Calculated properties

Formula & System & Theory & Result \\
\hline
alpha-quartz SiO2(0001) bearing 9.7 geminal silanol groups per square nanometer & B atom (bonded to 3 F, and to O of the surface) of intact adsorbed BF3, coverage 0.70 per nm² & r2SCAN on r2SCAN+rVV10 geometries & Bader charge of B (ground state) 2.46 e; Bader charge of B (with the core hole, counting its charge) 2.34 e; adsorbate's gain of Bader electrons with the core hole (which overstates the charge transfer) 0.37 \\
c-boron nitride & complex of a substitutional C impurity at the N site and a missing N atom (C_N–v_N), charge +2, atom: B with 1 C at 1.48 Å and 2 N at 1.49 Å, 1.5 Å from the defect & r2SCAN meta-GGA & Bader charge of B (ground state) 2.04 e; change in the Bader charge of B (from the perfect crystal) -0.15 e \\
Si(100)-(2×1), with one NH2 and one H on each dimer, and every NH2 on the same side of the row & B atom (bonded to 3 Cl, and to N of the surface) of intact adsorbed BCl3, coverage 0.85 per nm² & r2SCAN on r2SCAN+rVV10 geometries & Bader charge of B (ground state) 2.10 e; Bader charge of B (with the core hole, counting its charge) 0.73 e; adsorbate's gain of Bader electrons with the core hole (which overstates the charge transfer) 0.60 \\